Calculated properties

| Compound | System | Functional | Remark | Quadrupole coupling C_Q of ¹⁷O [MHz] | Field-gradient asymmetry η |
|---|---|---|---|---|---|
| amorphous-phase InGaZnO<sub>4</sub> | O atom (bonded to 1 Ga and 3 Zn; to 1 Ga and 2 Zn without the defect; 3.89 Å from the defect) at interstitial H (charge +1; as a hydroxyl; nearest metals Zn at 2.3 Å, Zn at 2.3 Å, Zn at 2.5 Å, In at 2.6 Å and Ga at 2.9 Å) | DFT (r2SCAN) | such values missed their lab check; a learned potential made the glass | 3.49 | 0.29 |